Simulation summary

* Y6AuSe5 in C2/m: PET-MAD-S 1.6 (machine-learned potential) ΔHf -1.85 eV/atom
* Ir2Co3 in I4/mmm: PBEsol magnetization M 0.95 Bohr magnetons per atom
* monoclinic Cu₂HfS₃(110) slab in No. 12, 7.2 Å thin film: HSE06 ionization potential 6.08 eV
* trigonal SnP₂O₆F₂ in No. 147, two-dimensional structure, 1L: rev-vdW-DF2 ionization potential 8.88 eV
* tetragonal Sr₃BeN₂O in No. 123, Be-site Mg, substituted fraction x = 1/4: WC (remark: doubtful: it includes the strain energy of another functional's geometry) substitution energy 2.13 eV
* tetragonal FeCo₄Ni₄ in No. 139, Ni-site Pt, substituted fraction x = 1/12: PBEsol density of states N(E) averaged over approximately EF ± 0.4 eV 1.102 states/eV per atom, spin polarisation of the electronic states near the Fermi level -54.72 %, net μ_spin per cell 34.5 μB, largest local magnetic moment (spin contribution) 2.622 μB
* rhombohedral perovskite LaCuO₃, La-site Hf, substituted fraction x = 1/8: r2SCAN+SOC density of states N(E) averaged over approximately EF ± 0.4 eV 0.277 states/eV per atom
* orthorhombic La₅NiTe₂(010) slab in No. 55, 12.5 Å thin film: r2SCAN γ_surf 0.72 J/m^2
* orthorhombic Li₃BrI₂ in No. 44: r2SCANh calculated largest spacing between adjacent energy levels near the Fermi level 5.465 eV, calculated E_LUMO − E_HOMO 5.465 eV
* Cd6STe5 in C222, neutral Te vacancy (site 1 of 3), 24-atom cell, from the pure elements: HSE06 (remark: doubtful: it includes the strain energy of another functional's geometry) formation enthalpy 2.75 eV
* Ta₃Ag₂, (110) surface slab, approximately 7 Å thick, with Cu on the outermost Ag sites: r2SCAN density of states N(E) averaged over approximately EF ± 0.2 eV 0.663 states/eV per atom
* trigonal Fe₄Co(10-10) slab in No. 164, 8.4 Å thin film: PBEsol (remark: doubtful) density of states N(E) averaged over approximately EF ± 0.2 eV 1.396 states/eV per atom, spin polarisation of the electronic states near the Fermi level 0.58 %, largest local magnetic moment (spin contribution) 2.304 μB
* IrPt in P4/nmm, (100) surface, 9.6 Å film: SevenNet-0 (machine-learned potential) γ_surf 2.22 J/m^2
* tetragonal ZrCoGe in No. 129: PET-OMat-S (machine-learned potential) shear modulus (VRH average) 86.63 GPa, Young's modulus E in the Hill approximation 218.2 GPa, C11 235.1 GPa, C12 96.81 GPa, C13 110.7 GPa, C33 257.7 GPa
* trigonal BaLaPd₂Sb₂(11-20) slab in No. 164, 6.8 Å thin film: PBEsol γ_surf 1.00 J/m^2
* orthorhombic ordered Mg₀.₅Zn₀.₅S(010) slab in No. 62, 5.5 Å thin film: r2SCAN γ_surf 0.80 J/m^2